Formula & Method & Remark & Thermochemical threshold at 0 K [eV] \\
\hline
gas-phase dissociative electron attachment e⁻ + TiCl(OMe) → Ti(OMe)⁻ + Cl & B2GP-PLYP-D3(BJ)//ωB97X-D3(BJ) & not checked against measurements & 4.67 \\
the gas-phase dissociative ionization e⁻ + AsH(CF3) → As(CF3)⁺ (rearranged) + H + 2 e⁻ & ωB97M-V//ωB97X-D3(BJ) & not checked against measurements & 11.50 \\
the gas-phase dissociative electron attachment e⁻ + SnMe3Br → SnMe3⁻ + Br & B2GP-PLYP-D3(BJ)//ωB97X-D3(BJ) & not checked against measurements & 2.15 \\
the gas-phase ion-pair formation e⁻ + RuCl(CO) → RuCl⁻ + CO⁺ + e⁻ & B2GP-PLYP-D3(BJ)//ωB97X-D3(BJ) & not checked against measurements; a ground state's spin is unsure & 14.58 \\